| Formula | Symmetry | System | Functional | Result |
|---|---|---|---|---|
| KAg2PS4 | I-42m, no. 121 | - | PBEsol+D3 | hole mass (harmonic mean over directions) 0.432 m_e |
| Ge3Si3N8 | P-6 | +0.8% biaxial strain in the (0001) plane | PET-OMat-S (machine-learned potential) | volume 11.8 Å³/atom |
| SnGe3S2Se2 | Pm, no. 6 | - | GW (G0W0@PBE) | calculated smallest direct gap 1.337 eV |
| Ca3LaFe8 | P-4m2, no. 115 | - | PBE | largest spin moment on one atom 1.880 μB |
| Cd5S3Se2 | I-4m2, no. 119 | - | r2SCAN | calculated smallest direct gap 1.245 eV |
| InTe | - | 2D sheet, lattice fixed to that of InSe | LDA | ionization energy 4.86 eV |
| SiIn | I-4m2, no. 119 | under 2 GPa pressure | PBE | density of states within about 0.2 eV of the Fermi level 0.457 states/eV per atom; mean Fermi velocity 10.50 10⁵ m/s |
| PbSiC2 | I-42d, no. 122 | lattice fixed to that of SnSiC2 | HSE06@PBE | calculated band gap 2.35 eV |
| SnSiO4 | P2, no. 3 | - | r2SCAN | volume 17.3 Å³/atom |
| orthorhombic SiS2 | Ibam, no. 72 | +1.6% biaxial strain parallel to (001) | PBE+D3(BJ) | calculated band gap 2.69 eV |
| CdMnO2 | R-3m, no. 166 | +1.2% biaxial strain parallel to (0001) | AM05 | net magnetic moment 1.24 μB/atom |
| GeTi2O6 | C2 | - | PBEsol | calculated band gap 3.71 eV |